Simulation summary

Formula  System  Theory  Remark  Result
IrCp(CO)2 adsorbed on Ir(111) precovered with 5.6 CO per nm²  in-plane cell area 1.61 nm²  rev-vdW-DF2  an adsorbate's ring lies on the surface, and has nearly left its metal  net Bader charge on the adsorbate -0.14 e; work function change on adsorption -0.26 eV; highest harmonic wavenumber of the adsorbate 3080 cm-1
Co in place of one Ru atom 3.0 Å below the Ru(10-10) surface  -  r2SCAN+rVV10 on rescaled rev-vdW-DF2 geometries  the same calculation in rev-vdW-DF2 missed its lab check on pure metals; its moment differs between functionals, so its structure may too; a lower magnetic state may have been missed  substitution energy (Co taken from ferromagnetic solid Co, Ru returned to solid Ru) 0.46 eV
hydroxylated monoclinic HfO₂ (1̄11) facet with 2.3 terminal OH and 2.3 μ-OH groups per nm²  surface Hf atom (bonded to 6 O, and to O of the adsorbate; 1.5 Å below the adsorbate-free surface's top heavy atom; one of 2 alike) beside intact adsorbed Ti(OiPr)4, coverage 0.57 × 10¹⁴ cm⁻²  r2SCAN on r2SCAN+rVV10 geometries  -  Bader charge of Hf (ground state) 2.67 e; Bader charge of Hf (with the core hole, counting its charge) 2.82 e; range of the initial-state Hf 4f7/2 shifts over the like atoms (highest less lowest) 0.14 eV
In at the Σ13 (510)[001] symmetric tilt grain boundary in fcc Cu  replacing Cu at the most open boundary site, coverage of one solute atom per 0.98 nm²  DFT-r2SCAN  this method missed its lab check  segregation energy from a substitutional site in bulk Cu (negative if bound) -1.20 eV
ScF₃(100) at its fivefold site  ligand transfer F* + BCl3 → Cl* + BFCl2, which hands Cl to a top Sc atom (originally bonded to 5 F; already with 2 Cl in place of as many F), surface area of 1.62 nm² per cell  r2SCAN+rVV10  not checked against measurements  adsorption energy before reaction (negative if bound) -1.32 eV
bare Ta(110)  ordered monolayer of the phosphonic acid C11H23O3P (R-PO(OH)2 → RPO3H* + ½ H2, R = undec-10-enyl), 5.21 molecules per nm², 2 per cell  rev-vdW-DF2  this kind of calculation missed its lab check; such changes were mostly too negative  change in work function on coating -2.34 eV
alpha-aluminum(III) oxide  O–La defect pair (Oᵢ–La_Al), charge +2, spin 1, about C1 symmetry, nucleus: O with 4 Al at 1.86 to 2.02 Å, 4.81 Å from the atom with the most spin  r2SCAN on HSE06 geometries  in a test radical the isotropic part was over 25% off the all-electron value  isotropic ¹⁷O hyperfine coupling a -12.4 MHz; axial ¹⁷O hyperfine coupling b (A∥ = a + 2b) -9.99 MHz
the reaction Ru(acac)3* → Ru(acac)2* + acac* on Al-terminated RuAl(100) precovered with 2.5 CH3 per nm²  1.61 nm² cell, acac: acetylacetonate  rev-vdW-DF2  this method missed its lab check on clean surfaces' barriers; DFT didn't follow the whole path  activation barrier from the adsorbed reactant 0.17 eV